formula & symmetry & system & method & energy relative to the unstrained cell [meV/atom] & mean in-plane stress, positive in tension [GPa] \\
\hline
Ba2La4SO7 & R3m & +4.5% biaxial strain in the (0001) plane & r2SCAN+SOC & 38.26 & 5.979 \\